Calculated properties

1. Hf2Ti2S5Se3 in P3m1, Lu substituting for Hf (site 1 of 2), 1 in 8: r²SCAN+D3(BJ)-ATM substitutional energy 0.33 eV
2. RhPt6Au in P4/mmm, #123, Zn-for-Au substitution, 1 out of 4: DFT-PBEsol substitutional energy -1.51 eV
3. SrPdAgSi2 in I-4m2, #119, Ba-for-Sr substitution, 1 out of 5: DFT-PBEsol substitutional energy 0.44 eV
4. kotulskite (PdTe) in P63/mmc, #194, Si-for-Pd substitution, 1 out of 16: DFT-HSE06 substitutional energy 1.87 eV
5. Hf5Ge3 in P63/mcm, #193, W-for-Hf substitution (8-fold site), 1 out of 20: DFT-r2SCAN substitutional energy 1.07 eV
6. CoSn2 in I4/mcm, #140, Pt-for-Co substitution, 1 out of 8: DFT-PBEsol substitutional energy -0.67 eV
7. ZrSe3 in P21/m, #11, Co-for-Se substitution (site 2 of 3), 1 out of 24: PET-OMat-S (machine-learned potential) (remark: doubtful: it includes the strain energy of another functional's geometry) substitutional energy 1.50 eV
8. Ba2Ti13O22 in Cmce, #64, F-for-O substitution (site 5 of 7), 1 out of 44: r²SCAN+D3(BJ)-ATM substitutional energy 0.69 eV
9. Hf2Ni3Cu4 in C2/m, #12, Zr-for-Hf substitution, 1 out of 8: DFT-HSE06 (remark: doubtful: it includes the strain energy of another functional's geometry) substitutional energy 0.03 eV
10. Mg3Pb5S8 in Amm2, #38, Ga-for-Mg substitution (site 1 of 2), 1 out of 6: LAK (remark: doubtful: it includes the strain energy of another functional's geometry) substitutional energy 2.59 eV
11. LaAuS2 in Pnnm, #58, Cl-for-S substitution, 1 out of 16: DFT-HSE06 (remark: doubtful: it includes the strain energy of another functional's geometry) substitutional energy 1.00 eV
12. Ca2AgO6At in R3, #146, Te-for-At substitution, 1 out of 4: r²SCAN+D3(BJ)-ATM+SOC (remark: doubtful: it includes the strain energy of another functional's geometry) substitutional energy -4.09 eV
13. Na2CdSnCl6 in R3, #146, S-for-Cl substitution (site 1 of 2), 1 out of 24: DFT-r2SCAN substitutional energy 2.25 eV
14. chalcopyrite ZnSnP2 in I-42d, #122, As-for-Zn substitution, 1 out of 8: MACE-MPA-0 (machine-learned potential) substitutional energy 1.76 eV
15. zinc-blende ZnS, Ir-for-Zn substitution, 1 out of 16: DFT-r2SCAN substitutional energy 3.64 eV
16. FePt2Zn in P4/mmm, #123, Cr-for-Fe substitution, 1 out of 8: SevenNet-0 (machine-learned potential) substitutional energy -0.50 eV
17. In3Al3PAs5 in P1, N substituting for P, 1 in 4: PET-OMAD-S+D3(BJ) (machine-learned potential) substitutional energy 0.19 eV
18. Zr2Ti2VN5 in R-3m, #166, Na-for-Zr substitution, 1 out of 8: OFR2 (remark: doubtful: it includes the strain energy of another functional's geometry) substitutional energy 1.87 eV
19. CdSb2 in I4122, #98, Si-for-Sb substitution, 1 out of 16: PET-OMat-S (machine-learned potential) substitutional energy 0.71 eV
20. ordered Sn0.5Ge0.1875Si0.3125 in Pm, #6, Ga-for-Sn substitution (site 2 of 8), 1 out of 16: DFT-PBEsol substitutional energy -0.24 eV
21. NbO in Pm-3m, #221, Si-for-Nb substitution, 1 out of 12: TM (remark: doubtful: it includes the strain energy of another functional's geometry) substitutional energy 2.37 eV
22. CaMo6Se8 in R-3, #148, P-for-Se substitution (next to 1 Ca and 3 Mo), 1 out of 16: N12 substitutional energy 1.07 eV
23. LaIrAl3 in I4mm, #107, Gd-for-La substitution, 1 out of 5: DFT-PBEsol substitutional energy 0.07 eV
24. Na3TeF in Pm-3m, S substituting for Te, 1 in 8: MS-PBEl (remark: doubtful: it includes the strain energy of another functional's geometry) substitutional energy 0.05 eV